Calculated properties

r2SCAN meta-GGA predicts that AlGa3Ag2 (No. 12) has a nearest neighbours (Ag–Ga) of 2.64 Å and a nearest neighbours (Ga–Al) of 2.65 Å.
r2SCAN meta-GGA gives PdRhHf4 (No. 65) a nearest neighbours (Hf–Pd) of 2.84 Å and a nearest neighbours (Hf–Rh) of 2.84 Å.
r2SCAN meta-GGA predicts that BaGeOF4 (No. 57) has a nearest neighbours (Ge–F) of 1.80 Å, a nearest neighbours (Ge–O) of 1.81 Å and a nearest neighbours (Ba–F) of 2.62 Å.
r2SCAN meta-GGA gives In4Ga3Sn2 (C2/c) a nearest neighbours (Ga–Ga) of 2.65 Å, a nearest neighbours (Ga–Sn) of 2.85 Å, a nearest neighbours (In–Ga) of 2.96 Å and a nearest neighbours (In–In) of 3.00 Å.
r2SCAN meta-GGA gives Ag5BiSe4 (C2/m) a nearest neighbours (Ag–Se) of 2.56 Å and a nearest neighbours (Bi–Se) of 2.94 Å.
r2SCAN meta-GGA predicts that Ni4MgCe (No. 216) has a nearest neighbours (Ni–Ni) of 2.43 Å, a nearest neighbours (Mg–Ni) of 2.88 Å and a nearest neighbours (Ce–Ni) of 2.89 Å.
r2SCAN meta-GGA predicts that InNb2Ti2 (No. 12) has a nearest neighbours (Nb–Nb) of 2.72 Å, a nearest neighbours (Ti–Nb) of 2.86 Å and a nearest neighbours (In–In) of 2.89 Å.
r2SCAN meta-GGA predicts that VRh4Pt3 (I4/mmm) has a nearest neighbours (Rh–Pt) of 2.65 Å, a nearest neighbours (V–Rh) of 2.65 Å and a nearest neighbours (Pt–Pt) of 2.72 Å.
r2SCAN+rVV10 gives SrAs2S4 (Cc) a nearest neighbours (As–S) of 2.21 Å and a nearest neighbours (Sr–S) of 2.97 Å.
r2SCAN+U gives Li3Ni2RuO6 (C2/m) a nearest neighbours (Ru–O) of 1.96 Å, a nearest neighbours (Ni–O) of 2.06 Å and a nearest neighbours (Li–O) of 2.10 Å.
r2SCAN+rVV10 predicts that IrAuTe4 (No. 10) has a nearest neighbours (Ir–Te) of 2.66 Å and a nearest neighbours (Au–Te) of 2.71 Å.
r2SCAN+rVV10 predicts that CuCaCs2Cl6 (No. 139) has a nearest neighbours (Cu–Cl) of 2.27 Å, a nearest neighbours (Ca–Cl) of 2.68 Å and a nearest neighbours (Cs–Cl) of 3.62 Å.
r2SCAN meta-GGA gives Pd6ScO8 (Fm-3m) a nearest neighbours (Pd–O) of 2.00 Å and a nearest neighbours (Sc–O) of 2.24 Å.
r2SCAN meta-GGA gives Ni3Pd2Pt3 (Pmmm) a nearest neighbours (Ni–Pd) of 2.61 Å, a nearest neighbours (Ni–Pt) of 2.65 Å and a nearest neighbours (Pt–Pt) of 2.67 Å.
r2SCAN meta-GGA predicts that Sn2BaO3 (No. 74) has a nearest neighbours (Sn–O) of 2.07 Å and a nearest neighbours (Ba–O) of 2.71 Å.
r2SCAN+rVV10 predicts that Cs3PaTe8 (I-42m) has a nearest neighbours (Te–Te) of 2.76 Å, a nearest neighbours (Pa–Te) of 3.05 Å and a nearest neighbours (Cs–Te) of 3.69 Å.
r2SCAN meta-GGA predicts that Ho4Zn5Ge6 (Cmc21) has a nearest neighbours (Zn–Ge) of 2.48 Å, a nearest neighbours (Ge–Ge) of 2.49 Å and a nearest neighbours (Ho–Ge) of 2.87 Å.
r2SCAN meta-GGA gives Mn2CaSi2C (No. 123) a nearest neighbours (Mn–C) of 2.00 Å, a nearest neighbours (Si–Si) of 2.42 Å and a nearest neighbours (Ca–C) of 2.70 Å.
r2SCAN+rVV10 predicts that C17H40N8O10 (No. 5) has a nearest neighbours (H–O) of 0.98 Å, a nearest neighbours (H–N) of 1.02 Å, a nearest neighbours (C–H) of 1.09 Å, a nearest neighbours (C–O) of 1.25 Å and a nearest neighbours (C–N) of 1.33 Å.
r2SCAN meta-GGA gives Pt2NiW (No. 47) a nearest neighbours (Pt–Pt) of 2.63 Å and a nearest neighbours (W–Ni) of 2.67 Å.
r2SCAN meta-GGA gives Th8HfS17 (C2/m) a nearest neighbours (Hf–S) of 2.48 Å and a nearest neighbours (Th–S) of 2.80 Å.
r2SCAN meta-GGA gives Tl2Au (No. 140) a nearest neighbours (Au–Au) of 2.85 Å and a nearest neighbours (Au–Tl) of 3.12 Å.
r2SCAN meta-GGA gives Ga2Zn3Sr (No. 12) a nearest neighbours (Ga–Ga) of 2.53 Å, a nearest neighbours (Zn–Ga) of 2.53 Å and a nearest neighbours (Sr–Ga) of 3.24 Å.
r2SCAN meta-GGA predicts that Dy4GaSbS9 (Aea2) has a nearest neighbours (Ga–S) of 2.27 Å, a nearest neighbours (Sb–S) of 2.45 Å and a nearest neighbours (Dy–S) of 2.68 Å.